RPBE at r²SCAN's lattice predicts that Li on Zn's site in InGaZnO4 in P2/m (Ga and Zn ordered in rows, charge -1, Cs symmetry) has an average distance between the defect Li atom and 4 neighboring O atoms of 1.944 angstrom.